First-principles data

[AM05] In4GaP3As2 (#160): theoretical bandgap = 0.00 eV
[PBEsol] ordered InP0.25Sb0.75 (#160), -4.5% biaxial strain in the (0001) plane (remark: without LO-TO splitting): top zone-centre optical mode = 304 cm⁻¹